* intermetallic YCd2 (P6/mmm): r2SCAN enthalpy of formation -0.39 eV atom⁻¹
* Tl5ScO4 (thallium scandium oxide) (C2/m): r2SCAN+rVV10 bulk elastic modulus 28 GPa
* intermetallic Zr3PdPt2Sn3 (P3m1): PBE volumetric mass density 9.49 g/cm^3, energy above the convex hull of competing phases 0 meV/atom, cohesive energy (E_coh) 5.71 eV atom⁻¹
* Ca2Y2BeN4 (calcium yttrium beryllium nitride) (P4/nmm): HSE06 calculated band gap 1.36 eV
* ScSn2TaO6 (scandium tin tantalum oxide) (Pc): r2SCAN+rVV10 magnetization M 0.00 Bohr magnetons per atom
* LaRh3CuP (P-6m2): r2SCAN cell volume per atom 16.3 Å³/atom
* NiO (P63/mmc): HSE06 HSE06 band gap 4.43 eV; vs experimental value: NiO (rock-salt, Fm-3m): band gap 4.0 eV (approximate, gap for the d states)
* K2MgHfSe4 (potassium magnesium hafnium selenide) (P2/c): HSE06 calculated lowest direct bandgap 2.50 eV
* Cl3NY2 (Ibam): r2SCAN+rVV10 volumetric mass density 3.87 g/cm^3, energy above the convex hull of competing phases 18 meV/atom, cohesive energy (E_coh) 5.42 eV atom⁻¹
* Li2Al2SeS3 (Pc): r2SCAN volumetric mass density 2.44 g/cm^3, energy above the convex hull of competing phases 1 meV/atom, cohesive energy (E_coh) 4.14 eV atom⁻¹
* intermetallic Li3Zn2Sn4 (P63/mmc): r2SCAN enthalpy of formation -0.28 eV atom⁻¹
* KVI3 (Fddd): r2SCAN+U+rVV10 magnetization M 0.60 Bohr magnetons per atom
* NaFeTcCl6 (sodium iron technetium chloride) (C2): r2SCAN+U volumetric mass density 3.07 g/cm^3, energy above the convex hull of competing phases 41 meV/atom
* BaCaAsF (P4/nmm): HSE06 calculated lowest direct bandgap 2.42 eV
* CsKCrI4 (P-4n2): r2SCAN calculated lowest direct bandgap 2.08 eV
* lithium rubidium molybdate (P213): r2SCAN calculated band gap 5.00 eV